α-cristobalite SiO2(101) with 4.9 Q³ silanols/nm², C atom (in C9H17N2O3Zr; bonded to H, O and 2 C; one of 2 alike) of the adsorbed product of the step O-Zr(C5H5)(NMe2)2* + O3 → O-Zr(NMe2)2(C5H5O3)* (earlier: ZrCp(NMe2)3 binds at O-H and loses NMe2 as HNMe2), surface coverage 0.61 nm⁻²; HSE06 ΔSCF on r2SCAN+rVV10 geometries (remark: not checked against measurements; the product may have lower forms); core-level shift of C 1s relative to C bonded to H, 2 C and Zr in gaseous ZrCp(NMe2)3: 2.65 eV